compound	case	method	remark	result
Nb(CH3)2Cl* → Nb(CH3)Cl* + CH3* on Si-terminated NbSi2(10-12)	-	harmonic transition-state theory on optB88-vdW//rev-vdW-DF2	the same calculation in rev-vdW-DF2 missed its lab check on barriers; the surface itself rearranges	base-10 logarithm of the forward reaction rate constant in s⁻¹ at 200 °C 8.1; base-10 logarithm of the forward reaction rate constant in s⁻¹ at 300 °C 9.0; base-10 logarithm of the forward reaction rate constant in s⁻¹ at 400 °C 9.5
a-Ga-Zn-O (cation ratio Ga:Zn = 5:1)	O atom (bonded to 3 Ga; 3.74 Å from the defect) at interstitial H (charge -1; as a hydroxyl; nearest metals Ga at 2.3 Å, Zn at 2.8 Å, Ga at 3.0 Å, Ga at 3.1 Å and Ga at 3.1 Å)	r²SCAN	such values missed their lab check; a learned potential made the glass; metals trap two of the electrons, and in HSE06 such forms are almost never as stable as charge +1	NQCC C_Q for ¹⁷O 6.88 MHz; EFG tensor asymmetry 0.26